Crystal & System & Functional & Remark & Result \\
\hline
reaction Mo((CH3)3CN)2(N(CH3)2)2* → Mo((CH3)3CN)2(N(CH3)2)* + N(CH3)2* on Mo/N-terminated β-Mo2N(001) & - & harmonic transition-state theory on optB88-vdW//rev-vdW-DF2 & the same calculation in rev-vdW-DF2 missed its lab check on barriers; the program warned about an electronic state & log10 of the forward rate constant in s⁻¹ (200 °C) 5.9; log10 of the forward rate constant in s⁻¹ (300 °C) 7.3; log10 of the forward rate constant in s⁻¹ (400 °C) 8.2; log10 of the backward rate constant in s⁻¹ (300 °C, per site at unit coverages) 5.1; log10 of the reaction probability per collision from the gas (300 °C) 0.0 \\
reaction Ru(EtCp)(dmpd)* → Ru(EtCp)* + dmpd* on Ru(0001) precovered with 1.3 (EtCp) per nm² & 1.59 nm² cell, dmpd: 2,4-dimethylpentadienyl & harmonic transition-state theory on optB88-vdW//rev-vdW-DF2 & the same calculation in rev-vdW-DF2 missed its lab check on clean surfaces' barriers; only an estimate, as no saddle converged; may be too fast, as any rise to the separated fragments isn't counted & log10 of the forward rate constant in s⁻¹ (200 °C) -8.5; log10 of the forward rate constant in s⁻¹ (300 °C) -4.5; log10 of the forward rate constant in s⁻¹ (400 °C) -1.8; log10 of the reaction probability per collision from the gas (300 °C, if the layer doesn't block it) -11.0 \\
the reaction CHCHCHC(CH)CHC* + O* → CCHCHC(CH)CHC* + OH* on Rh(111) & - & harmonic transition-state theory on RPBE//rev-vdW-DF2 & - & log10 of the forward rate constant in s⁻¹ (200 °C, per site at unit coverages) -1.3; log10 of the forward rate constant in s⁻¹ (300 °C, per site at unit coverages) 1.3; log10 of the forward rate constant in s⁻¹ (400 °C, per site at unit coverages) 3.1; log10 of the backward rate constant in s⁻¹ (300 °C, per site at unit coverages) 2.5 \\
reaction Al(C₂H₅)₃Cl* + Ta(CH₃)₃Cl* → Ta(C₂H₅)(CH₃)₃Cl* + Al(C₂H₅)₂Cl* on the Al-terminated Al₃Ta(110) surface & - & harmonic transition-state theory on RPBE//rev-vdW-DF2 & the barrier may be too low, as DFT didn't follow the whole path; a much lower path may exist; an earlier saddle may be higher & log10 of the forward rate constant in s⁻¹ (200 °C, per site at unit coverages) -11.5; log10 of the forward rate constant in s⁻¹ (300 °C, per site at unit coverages) -7.4; log10 of the forward rate constant in s⁻¹ (400 °C, per site at unit coverages) -4.5; log10 of the backward rate constant in s⁻¹ (300 °C, per site at unit coverages) 3.1 \\
the reaction Ta(NH2)F* → Ta(HF)(NH)* on N-terminated ε-TaN(10-11) & - & harmonic transition-state theory on rev-vdW-DF2 & this method missed its lab check on barriers & log10 of the forward rate constant in s⁻¹ (200 °C) -12.0; log10 of the forward rate constant in s⁻¹ (300 °C) -7.4; log10 of the forward rate constant in s⁻¹ (400 °C) -4.2; log10 of the backward rate constant in s⁻¹ (300 °C) 10.4 \\
dissociation of adsorbed BHI into adsorbed BI and H on Mo(110) & - & harmonic transition-state theory on RPBE//rev-vdW-DF2 & the barrier may be far too high, as the path may not begin at the reactant's lowest pose; only an estimate, as no saddle converged & log10 of the forward rate constant in s⁻¹ (200 °C) 9.3; log10 of the forward rate constant in s⁻¹ (300 °C) 9.9; log10 of the forward rate constant in s⁻¹ (400 °C) 10.4; log10 of the backward rate constant in s⁻¹ (300 °C, per site at unit coverages) 9.3 \\
the reaction CF3* → CF2* + F* on Cu(111) & - & harmonic transition-state theory on r2SCAN+rVV10//rev-vdW-DF2 & the same calculation in rev-vdW-DF2 missed its lab check on barriers & log10 of the forward rate constant in s⁻¹ (200 °C) 9.4; log10 of the forward rate constant in s⁻¹ (300 °C) 10.0; log10 of the forward rate constant in s⁻¹ (400 °C) 10.5; log10 of the backward rate constant in s⁻¹ (300 °C, per site at unit coverages) 9.9 \\
reaction Ru(CO)4* → Ru(CO)3* + CO* on Al-terminated RuAl(100) precovered with 3.7 C2H5 per nm² & surface cell area 1.07 nm² & harmonic transition-state theory on r2SCAN+rVV10//rev-vdW-DF2 & the same calculation in rev-vdW-DF2 missed its lab check on clean surfaces' barriers; it may split as it lands; the layer rearranges into a higher form than its reference, and a lower one may exist; may be too fast, as any rise to the separated fragments isn't counted & log10 of the forward rate constant in s⁻¹ (200 °C) 11.7; log10 of the forward rate constant in s⁻¹ (300 °C) 11.8; log10 of the forward rate constant in s⁻¹ (400 °C) 11.9 \\
dissociation of adsorbed CH₃NC(CH₃)O into adsorbed CH₃C(O)NCH₂ and H on Ir(111) & - & harmonic transition-state theory on RPBE//rev-vdW-DF2 & - & log10 of the forward rate constant in s⁻¹ (200 °C) 2.8; log10 of the forward rate constant in s⁻¹ (300 °C) 4.4; log10 of the forward rate constant in s⁻¹ (400 °C) 5.6; log10 of the backward rate constant in s⁻¹ (300 °C, per site at unit coverages) 5.7 \\
the reaction CH2NH2* → CH2* + NH2* on Si-terminated NiSi2(111) & - & harmonic transition-state theory on optB88-vdW//rev-vdW-DF2 & the same calculation in rev-vdW-DF2 missed its lab check on barriers & log10 of the forward rate constant in s⁻¹ (200 °C) 3.6; log10 of the forward rate constant in s⁻¹ (300 °C) 5.2; log10 of the forward rate constant in s⁻¹ (400 °C) 6.3; log10 of the backward rate constant in s⁻¹ (300 °C, per site at unit coverages) 1.6 \\
splitting of surface-bound SiCl₂CH₃ into surface-bound CH₃ and SiCl₂ on the Si-terminated (210) face of TiSi (b shortest, a longest) & - & harmonic transition-state theory on RPBE//rev-vdW-DF2 & - & log10 of the forward rate constant in s⁻¹ (200 °C) -0.7; log10 of the forward rate constant in s⁻¹ (300 °C) 1.7; log10 of the forward rate constant in s⁻¹ (400 °C) 3.4; log10 of the backward rate constant in s⁻¹ (300 °C, per site at unit coverages) 10.1 \\
Al(C₂H₅)₃Cl dissociation into Al(C₂H₅)₂Cl and C₂H₅ on the Al-terminated (110) surface of γ-TiAl & - & harmonic transition-state theory on RPBE//rev-vdW-DF2 & only an estimate, as no saddle converged & log10 of the forward rate constant in s⁻¹ (200 °C) 9.2; log10 of the forward rate constant in s⁻¹ (300 °C) 9.9; log10 of the forward rate constant in s⁻¹ (400 °C) 10.5; log10 of the backward rate constant in s⁻¹ (300 °C, per site at unit coverages) 7.6 \\
H atom transfer from adsorbed CH₃CHCH₂ to the Al-terminated Al₃Ti(110) surface, leaving CH₃CHCH* & - & harmonic transition-state theory on optB88-vdW//rev-vdW-DF2 & the same calculation in rev-vdW-DF2 missed its lab check on barriers & log10 of the forward rate constant in s⁻¹ (200 °C) 5.3; log10 of the forward rate constant in s⁻¹ (300 °C) 6.7; log10 of the forward rate constant in s⁻¹ (400 °C) 7.7; log10 of the backward rate constant in s⁻¹ (300 °C, per site at unit coverages) 6.3; log10 of the reaction probability per collision from the gas (300 °C) -7.1 \\
surface step SiF₄(ads) → SiF₃(ads) + F(ads) on CsCl-structured RuSi(110) with mixed Ru/Si termination & - & harmonic transition-state theory on RPBE//rev-vdW-DF2 & DFT didn't follow the whole path & log10 of the forward rate constant in s⁻¹ (200 °C) -1.8; log10 of the forward rate constant in s⁻¹ (300 °C) 0.5; log10 of the forward rate constant in s⁻¹ (400 °C) 2.2; log10 of the backward rate constant in s⁻¹ (300 °C, per site at unit coverages) 0.3; log10 of the reaction probability per collision from the gas (300 °C) -15.4 \\
the reaction SiHOCH(CH2N(CH3)2)(CH3)* → dmap* + SiH* on Ni/Si-terminated NiSi(010) (axes b < a < c) & dmap: 1-dimethylamino-2-propoxide & harmonic transition-state theory on rev-vdW-DF2 & this method missed its lab check on barriers & log10 of the forward rate constant in s⁻¹ (200 °C) 12.1; log10 of the forward rate constant in s⁻¹ (300 °C) 12.2; log10 of the forward rate constant in s⁻¹ (400 °C) 12.2; log10 of the backward rate constant in s⁻¹ (300 °C, per site at unit coverages) 8.0 \\
surface reaction CH₃NH(a) → CH₃(a) + NH(a) on (Sc,Si)-terminated ScSi(010) in the c < a < b axis convention & - & harmonic transition-state theory on r2SCAN+rVV10//rev-vdW-DF2 & the same calculation in rev-vdW-DF2 missed its lab check on barriers & log10 of the forward rate constant in s⁻¹ (200 °C) -6.3; log10 of the forward rate constant in s⁻¹ (300 °C) -2.8; log10 of the forward rate constant in s⁻¹ (400 °C) -0.3 \\
reaction CHNH* → CH* + NH* on Si-terminated MnP-type RhSi(011) (axes b < a < c) & - & harmonic transition-state theory on RPBE//rev-vdW-DF2 & - & log10 of the forward rate constant in s⁻¹ (200 °C) -6.0; log10 of the forward rate constant in s⁻¹ (300 °C) -2.6; log10 of the forward rate constant in s⁻¹ (400 °C) -0.3; log10 of the backward rate constant in s⁻¹ (300 °C, per site at unit coverages) 8.1 \\
reaction MoCp2* → Mo(Cp)* + (Cp)* on Si-terminated Mo3Si(110) & - & harmonic transition-state theory on r2SCAN+rVV10//rev-vdW-DF2 & the same calculation in rev-vdW-DF2 missed its lab check on barriers & log10 of the forward rate constant in s⁻¹ (200 °C) 10.3; log10 of the forward rate constant in s⁻¹ (300 °C) 10.8; log10 of the forward rate constant in s⁻¹ (400 °C) 11.2; log10 of the backward rate constant in s⁻¹ (300 °C, per site at unit coverages) 0.7 \\
the reaction CH3N(CH3)CH2CHN(CH)CH3* → CH3N(CH3)CH2CHN(C)CH3* + H* on Al/Co-terminated CoAl(110) & - & harmonic transition-state theory on optB88-vdW//rev-vdW-DF2 & the same calculation in rev-vdW-DF2 missed its lab check on barriers & log10 of the forward rate constant in s⁻¹ (200 °C) 8.9; log10 of the forward rate constant in s⁻¹ (300 °C) 9.7; log10 of the forward rate constant in s⁻¹ (400 °C) 10.3; log10 of the backward rate constant in s⁻¹ (300 °C, per site at unit coverages) 4.6 \\
cyclo[CH(CH₂CH₃)CH₂CH₂CH₂CH₂]* → cyclo[C(CH₂CH₃)CH₂CH₂CH₂CH₂]* + H* on Al/Ni-terminated NiAl(110) & - & harmonic transition-state theory on r2SCAN+rVV10//rev-vdW-DF2 & the same calculation in rev-vdW-DF2 missed its lab check on barriers; the barrier may be too low, as DFT didn't follow the whole path & log10 of the forward rate constant in s⁻¹ (200 °C) -0.7; log10 of the forward rate constant in s⁻¹ (300 °C) 1.5; log10 of the forward rate constant in s⁻¹ (400 °C) 3.1; log10 of the backward rate constant in s⁻¹ (300 °C, per site at unit coverages) 8.6; log10 of the reaction probability per collision from the gas (300 °C) -10.2 \\
C₂H₂* → 2 CH* on Co(0001) & - & harmonic transition-state theory on RPBE//rev-vdW-DF2 & - & log10 of the forward rate constant in s⁻¹ (200 °C) 0.0; log10 of the forward rate constant in s⁻¹ (300 °C) 2.4; log10 of the forward rate constant in s⁻¹ (400 °C) 4.0; log10 of the backward rate constant in s⁻¹ (300 °C, per site at unit coverages) 6.7; log10 of the reaction probability per collision from the gas (300 °C) 0.0 \\
reaction Pt(MeCp)* → Pt* + (MeCp)* on Pt(111) & - & harmonic transition-state theory on RPBE//rev-vdW-DF2 & - & log10 of the forward rate constant in s⁻¹ (200 °C) -4.2; log10 of the forward rate constant in s⁻¹ (300 °C) -1.6; log10 of the forward rate constant in s⁻¹ (400 °C) 0.3; log10 of the backward rate constant in s⁻¹ (300 °C, per site at unit coverages) 8.1 \\
the reaction TiCpCl2* → TiCl2* + (Cp)* on N/Ti-terminated TiN(100) & - & harmonic transition-state theory on optB88-vdW//rev-vdW-DF2 & the same calculation in rev-vdW-DF2 missed its lab check on barriers; DFT didn't follow the whole path & log10 of the forward rate constant in s⁻¹ (200 °C) 2.0; log10 of the forward rate constant in s⁻¹ (300 °C) 4.1; log10 of the forward rate constant in s⁻¹ (400 °C) 5.5; log10 of the backward rate constant in s⁻¹ (300 °C, per site at unit coverages) 11.0 \\
the reaction CH2CH* → CH2* + CH* on Si-terminated IrSi(011) (axes b < a < c) & - & harmonic transition-state theory on RPBE//rev-vdW-DF2 & - & log10 of the forward rate constant in s⁻¹ (200 °C) -3.8; log10 of the forward rate constant in s⁻¹ (300 °C) -0.8; log10 of the forward rate constant in s⁻¹ (400 °C) 1.3; log10 of the backward rate constant in s⁻¹ (300 °C, per site at unit coverages) 7.5 \\
the reaction Si2H6* + Br* → SiH3SiH2* + HBr* on Si-terminated TaSi2(10-12) & - & harmonic transition-state theory on optB88-vdW//rev-vdW-DF2 & the same calculation in rev-vdW-DF2 missed its lab check on barriers; an adsorbate has partly split & log10 of the forward rate constant in s⁻¹ (200 °C, per site at unit coverages) 0.3; log10 of the forward rate constant in s⁻¹ (300 °C, per site at unit coverages) 2.7; log10 of the forward rate constant in s⁻¹ (400 °C, per site at unit coverages) 4.3 \\
bond scission of adsorbed SiI₂CH₂CHCH₂ that gives CH₂CHCH₂* and SiI₂* on the Si-terminated (111) surface of CoSi₂ & - & harmonic transition-state theory on RPBE//rev-vdW-DF2 & - & log10 of the forward rate constant in s⁻¹ (200 °C) 8.9; log10 of the forward rate constant in s⁻¹ (300 °C) 9.8; log10 of the forward rate constant in s⁻¹ (400 °C) 10.4; log10 of the backward rate constant in s⁻¹ (300 °C, per site at unit coverages) 9.4 \\
PtSi(011) surface reaction cyclo[CH(SiI₃)CHCHCHCH]* → cyclo[CH(SiI₂)CHCHCHCH]* + I* (silicon termination, unit cell with b < a < c) & - & harmonic transition-state theory on optB88-vdW//rev-vdW-DF2 & the same calculation in rev-vdW-DF2 missed its lab check on barriers & log10 of the forward rate constant in s⁻¹ (200 °C) 6.6; log10 of the forward rate constant in s⁻¹ (300 °C) 7.7; log10 of the forward rate constant in s⁻¹ (400 °C) 8.5; log10 of the backward rate constant in s⁻¹ (300 °C, per site at unit coverages) -2.3; log10 of the reaction probability per collision from the gas (300 °C) 0.0 \\
the reaction Co(acac)* → Co(CH3C(O)CHC(CH2)O)* + H* on Co/Si-terminated CoSi(100) & acac: acetylacetonate & harmonic transition-state theory on optB88-vdW//rev-vdW-DF2 & the same calculation in rev-vdW-DF2 missed its lab check on barriers & log10 of the forward rate constant in s⁻¹ (200 °C) 3.5; log10 of the forward rate constant in s⁻¹ (300 °C) 5.1; log10 of the forward rate constant in s⁻¹ (400 °C) 6.2; log10 of the backward rate constant in s⁻¹ (300 °C, per site at unit coverages) 6.5 \\